Calculated properties

| Compound | Case | Method | Remark | (+2/+1) charge transition level above the VBM of amorphous InGa3Zn2O8 [eV] | (+1/0) charge transition level above the VBM of amorphous InGa3Zn2O8 [eV] |
|---|---|---|---|---|---|
| N interstitial near the amorphous Al2O3/amorphous InGa3Zn2O8 interface | 0.7 Å into the amorphous InGa3Zn2O8 from interface 2, bonded to 1 In + 2 O at charge +3, bonded to 1 Ga + 1 O + 2 Zn at charge -1 | TASK | one site in one model; includes a wider rearrangement of the stack; the same calculation in HSE06 missed its lab check | 1.10 | 1.71 |